DFT results

## gaseous BiOCl, name: chlorooxobismuth
binary-encounter-Bethe (BEB) theory on Hartree-Fock orbitals with an ωB97M-V threshold results
remark: not checked against measurements
maximum total electron-impact ionization cross section: 8.91 Å²
electron energy at the ionization cross section maximum: 70 eV

## a-Si3N4 slab terminated by NH2 (4.3 nm⁻²) and NH (4.3 nm⁻²), bis(tert-butylimido)bis(dimethylamido)molybdenum adsorbed, A = 2.33 nm² per cell
HSE06-D3(BJ)//r2SCAN+rVV10 results
remark: not checked against measurements; one patch of a glass that a learned potential made; the slab has a lower form
adsorption energy for molecular (undissociated) adsorption, negative if favourable: -1.22 eV

## reaction cyclo[CH2CH2CHCHCH]* → CpH* + H* on Si-terminated C49-TiSi2(021) (axes a < c < b)
optB88-vdW//rev-vdW-DF2 results
remark: the same calculation in rev-vdW-DF2 missed its lab check
Ea from the adsorbed reactant: 1.08 eV

## gaseous MoClBr3, name: tribromochloromolybdenum
ωB97M-V//ωB97X-D3(BJ) results
multiplicity of the most stable spin state: 3

## cubic zinc(II) sulfide (ZnS) in F-43m, #216, interstitial Frank partial, b = 1/3⟨111⟩, ξ = ⟨110⟩, SF plane (111), best core geometry from the search, dipole configuration under periodic boundary conditions, core spacing 19 Å
HSE06 on r2SCAN geometries results
remark: this method missed its lab check
highest occupied electronic state of the two cores, referenced to the bulk valence band edge (bulk Eg = 3.38 eV): 1.00 eV
lowest unoccupied level relative to the bulk VBM (over both cores, bulk band gap 3.38 eV): 3.14 eV

## gaseous GeF2(OH)⁻, singlet, anion of: difluoro(hydroxo)germanium
ωB97X-D3(BJ) results
Ge–F distance (center to ligand): 1.837 angstrom
d(Ge–O): 1.849 angstrom
F–Ge–F interatomic angle: 93 degrees
F–Ge–O valence angle: 96 degrees

## alpha-aluminium oxide in R-3c, #167, Rh_i, spin-polarized, total moment 0 μB at charge state +3 and 1 μB at charge state +2, not the lowest-energy structure but a metastable one at charge state +3
HSE06 results
configuration coordinate displacement ΔQ for the +3/+2 transition: 1.47 amu^½ Å
largest shift in atomic position between the relaxed +3 and +2 charge states: 0.18 angstrom

## zinc-blende SiGe in F-43m, #216, nearest-neighbor H_i–v_Si pair, an ordered alloy, charge -2, spin 1/2, about Cs symmetry, nucleus: Si with 4 Ge at 2.40 Å, 6.22 Å from the atom with the most spin, mean of 2 alike
HSE06 results
remark: the isotropic part lacks core polarization
²⁹Si a_iso: -6.47 MHz
²⁹Si dipolar hyperfine coupling T (A∥ = a_iso + 2T): -0.98 MHz

## In-Ga-Zn oxide (amorphous, 5:1:6 metal atomic ratio), In atom (neighbours O at 2.07, 2.09, 2.13, 2.21 and 2.39 Å; nearest metal In at 3.27 Å; 2.24 Å from the defect) at an O vacancy (charge +1; the missing O was bonded to 4 In; nearest metals In at 1.7 Å, In at 2.2 Å, In at 2.3 Å, In at 2.4 Å and Zn at 3.7 Å)
HSE06 on r2SCAN geometries results
remark: not checked against measurements; a learned potential made the glass; it may ionize in a larger cell; this method's Ga and In couplings were 30 to 70% too small in two measured radicals; the isotropic part lacks core polarization; this form is never the stable one in HSE06
isotropic hyperfine interaction with the indium-115 nucleus: 450 MHz
smallest-magnitude eigenvalue of the In-115 hyperfine matrix: 442 MHz
principal ¹¹⁵In hyperfine coupling constant of intermediate magnitude: 443 MHz
principal hyperfine parameter Aii of ¹¹⁵In (largest in magnitude): 464 MHz

## gaseous hafnium tetrabromide (HfBr4), Hf atom (bonded to 4 Br), isolated molecular species
RPBE ΔSCF on r2SCAN+rVV10 geometries results
remark: its lab check passed, but lacked some of these elements; its calibration, in a metal, may not carry over; less sure for a transition metal in a compound
Hf 4f7/2 BE (vs. E_vac, one-point calibration to experiment): 23.48 eV

## the aqueous equilibrium [VO(O2)2(H2O)]⁻ + H2O2 ⇌ [VO(H2O2)(O2)2]⁻ + H2O, ligand, in any protonation state: peroxide
PBE0-D3(BJ)/SMD//B3LYP-D4 with no outer waters results
remark: not checked against measurements, and ωB97M-V/SMD's mean absolute error on binding constants is 8.1 log units
log K value for the reaction at 25 °C: -4.0

## O vacancy near the amorphous HfO2/amorphous SiO2 interface, distance to interface 1 = 0.3 Å, in a-HfO2, nearest neighbors 1 × Hf, 1 × Si
TASK results
remark: one site in one model; a lower structure may be missing; the same calculation in HSE06 missed its lab check
U_eff (q = +1): -1.88 eV

## the gas-phase ion-pair formation e⁻ + AlPhCl → AlCl⁻ + Ph⁺ + e⁻
B2GP-PLYP-D3(BJ)//ωB97X-D3(BJ) results
remark: not checked against measurements
thermochemical onset at 0 K: 10.06 eV

## (2×1) phase of H-covered Si(001), band of the antisymmetric stretch of H bonded to two Si (one mode per cell) at the reacting site after the step H* + H* → H2(g) (with both atoms from the first of two neighbouring top atoms that aren't dimerised (SiH-H and SiH-H); each site atom also has an outer H), in-plane cell area of 2.4 nm²
PBEsol results
remark: not checked against measurements; the product may have lower forms
IR band intensity per simulation cell (electric field along the surface normal): 7.4 km/mol

## monoclinic HfO2, space group P21/c, doped with cobalt (9.38% of cation sites) and containing 4.69% compensating oxygen vacancies, no applied stress, one SQS realization with cell contents Hf29Co3O61
PBEsol results
remark: not checked against measurements
relative energy (polar Pca2_1 phase = 0): -53.1 meV per formula unit

## interstitial O in a stack of orthorhombic Hf0.5Zr0.5O2 between TiN(111) electrodes with 5.6 more O per nm², separation of 1.5 Å from the electrode's top atomic plane facing interface 2, areal concentration 6.3×10¹³ cm⁻²
LAK results
remark: one site in one model; the defect moves or rebonds away from this site; the oxide holds a little charge at the Fermi level; only its sign was checked against measurements
ΔΦB,n (> 0 when the effective work function increases): 0.25 eV

## second transition state in the aqueous cleavage of the Si-C bond of Si(OH)2F-CH3 (a cluster model of a low-k organosilicate) by F⁻, 3 further explicit waters, etchant at 1 mol/L, associative path; at this point: Si-C breaks and 2 H transfers
ωB97M-V/SMD//B3LYP-D4 results
Si(central)–C(leaving) Wiberg index: 0.24
central Si atomic charge (IAO): 1.96 e
charge of the departing C atom in the intrinsic atomic orbital basis: -0.98 e

## a-InGaZnO4 (6.9 OH/nm²), C atom (bonded to 3 H and N; C-N 1.47 Å; one of 5 alike) of intact adsorbed ZrCp(NMe2)3, 0.86 nm⁻² coverage
r2SCAN+rVV10 results
remark: one small patch, and a learned potential made the glass; the surface is metastable, as it has a lower form; at best metastable, as a reacted form is lower
min. C-H bond distance: 1.09 angstrom
maximum C–H bond length: 1.10 angstrom
perpendicular height above the outermost heavy atom of the adsorbate-free substrate: 0.7 angstrom

## polar orthorhombic (Pca21) ZrO2 with Fe on 12.5% of the cation sites and compensating vacancies on 3.12% of the O sites, stress-free, one quasi-random Zr28Fe4O62 cell, single domain, axis 1 the long one and 3 along the polarization as counted from fluorite
r2SCAN+rVV10 results
clamped-ion piezoelectric coefficient e33: 0.50 C/m²
ion-relaxation contribution to e33: -1.98 C/m²
clamped-ion elastic stiffness C33: 418 GPa

## γ-brass Al4Cu9
RPBE//rev-vdW-DF2 results
remark: not checked against measurements
Gf at 200 °C (harmonic phonon calculation): -0.211 eV atom⁻¹
Gf at 300 °C (harmonic phonon calculation): -0.211 eV atom⁻¹
Gf at 400 °C (harmonic phonon calculation): -0.212 eV atom⁻¹

## CH2CHCH2 on Si-terminated NiSi2(111)
rev-vdW-DF2 results
remark: this method missed its lab check
E_form using CH4 gas and H2 gas as references: 2.20 eV

## Ga-As bond oxidation in an aqueous medium with H2O2 as the oxidizing agent (GaAs represented by a Ga(OH)2(H2O)-AsH2 cluster), stepwise oxidation, etchant concentration 1 mol/L, no extra explicit H2O
ωB97M-V/C-PCM//B3LYP-D4 results
remark: this method missed its lab check; probably too high, as this functional overestimates saddles with a long O-O bond; includes the metal's uptake of water; the metal may hold too few waters
Gibbs energy of the second transition state relative to the separated reactants (Ga-O forms, As-O forms, Ga-As breaks, O-O breaks and 2 H transfers, 25 °C): 123.9 kJ/mol

## monoclinic zirconium oxide, Ru_Zr, total spin moment of 3 μB in the +1 charge state and 2 μB in the 0 charge state
r²SCAN results
remark: the host also self-traps holes; such values missed their lab check
free-to-bound emission linewidth at 0 K (hole capture in charge state 0): 0.47 eV

## Si(nPr)Cl3 adsorbed on dried amorphous SiO2, with strained, exposed Si and 1.4 free OH per nm², adsorbed without dissociation, 0.69/nm²
ωB97M-V//r2SCAN+rVV10 results
remark: the same calculation in r2SCAN+rVV10 missed its lab check; one small patch, and a learned potential made the glass; the surface is metastable, as it has a lower form; at best metastable, as a reacted form is lower in r2SCAN+rVV10
adsorption energy E_ads (negative = exothermic): -0.86 eV